Simulation summary

Cd2HgS2Te (Cm), at 2 GPa / HSE06 / computed band-gap energy 0.99 eV
Be2AsN3 (Cmc2_1), in the unit cell of Be2PN3 / PBEsol / computed band-gap energy 3.70 eV
CuNa5N2 (I4/mmm), +0.5% uniaxial strain parallel to [001] / LDA / V/N 21.8 Å^3/atom
Pt2TiW (Cmmm) / PBEsol (remark: without LO-TO splitting) / highest-frequency Γ mode without LO–TO splitting 264 cm^-1